B3LYP-D4/C-PCM with no outer waters predicts that the [GaBr(H2O)5]²⁺ complex in water (oct., spin mult. 1) has a gallium–bromine bond length of 2.401 angstrom, a minimum Ga–O(H2O) bond distance of 2.022 angstrom and a maximum Ga–O(water) bond length of 2.046 angstrom.